At the AMSET (on r2SCAN's bands) level, In<sub>3</sub>AsP<sub>2</sub> (space group Imm2, orthorhombic) (wavelength: 670, thickness: 2000, diameter: 20, bias: 3, gap: HSE06, bands: semilocal, electron mobility: 15000) (remark: with an input set by hand) shows a hole drift mobility in the photodiode of 168.3 cm2/V·s. At the a device simulation on DFT inputs level, MgGeAs2 (space group I-42d) (wavelength: 670, thickness: 2500, diameter: 30, bias: 5, gap: HSE06, bands: semilocal, hole mobility: 130) (remark: with an input set by hand) shows a hole drift mobility in the photodiode of 130.0 cm2/V·s.